Calculations on the transition state of the gas-phase protolysis Ga(CH3)3 + HBr → Ga(CH3)2Br + CH4 (singlet path) with ωB97X-D3(BJ) yield an interatomic distance R(Ga-C) of the cleaving bond of 2.09 angstrom, a Mayer bond order of the breaking Ga–C bond of 0.74, an interatomic distance R(H-Br) of the cleaving bond of 1.59 angstrom, a Mayer bond order of the breaking H–Br bond of 0.63, a Ga-Br distance (forming bond) of 2.74 angstrom and a Mayer bond index for the forming Ga-Br bond of 0.32.